First-principles data

Within LDA, Y3PtAl3Ge2 (P-62m) is found to have an electronic density of states near the Fermi level (within about 0.2 eV) of 0.440 states/eV per atom.
the tetragonal Sc₄Y(110) surface (No. 87) (20.7 Å film) was studied in PBEsol, where its electronic density of states near the Fermi level (within about 0.2 eV) equals 1.825 states/eV per atom.